First-principles data

AM05 run on trigonal CoCu₃Al₆ (P3m1, #156), Hg_Al (site 6 of 6), substitution level 1/18 finished: mean density of states in a window of roughly ±0.4 eV centred on EF = 0.220 states/eV per atom
BEEF-vdW run on cubic MnIr₃ (Pm3̄m, #221), (111)-oriented surface, thickness t = 8.7 Å (remark: doubtful: it includes the strain energy of another functional's geometry) finished: surface energy = 2.31 J/m²
PET-OMAD-S (machine-learned potential) run on TiTaWAl (P4mm) finished: isotropic shear modulus μ (Hill approximation) = 75.39 GPa, E_VRH = 196.2 GPa, stiffness matrix element C11 = 247.5 GPa, stiffness matrix element C12 = 144.2 GPa, stiffness matrix element C13 = 117.9 GPa, stiffness matrix element C33 = 232.5 GPa
PET-OMat-S (machine-learned potential) run on rhombohedral Nb₂CrRu₃ (R3̄m, #166) finished: ΔHf = -0.07 eV atom⁻¹